{"compound": "aniline adsorbed on a free monolayer of WS2", "system": "coverage 0.72 per nm², intact", "method": "r2SCAN+rVV10", "shortest nonbonded C···S distance between adsorbate C and surface S [angstrom]": 3.38}
{"compound": "CF3 on a free-standing MoS2 monolayer", "system": "coverage 0.72 per nm², intact", "method": "r2SCAN+rVV10", "shortest nonbonded C···S distance between adsorbate C and surface S [angstrom]": 3.23, "largest change in C–F bond distance upon adsorption [angstrom]": 0.000}